Compound	Symmetry	Case	Method	Remark	Effective phonon energy ħΩ in charge state -3, along the -3/-4 configuration coordinate [meV]	ΔE$_{rel}$ at q = -4, initial geometry q = -3 [eV]	Huang–Rhys factor in charge state -4, starting from the geometry of charge state -3	Effective phonon energy ħΩ in charge state -4, along the -3/-4 configuration coordinate [meV]	Emission linewidth at 0 K for electron capture by the -3 charge state [eV]
monoclinic HfO$_{2}$	P2$_{1}$/c	vacant Hf site (Va$_{\mathrm{Hf}}$), net magnetization 1 μB (q = -3), 0 μB (q = -4)	r2SCAN	one charge is never the lowest (negative U); such values missed their lab check	26	1.46	44	29	0.59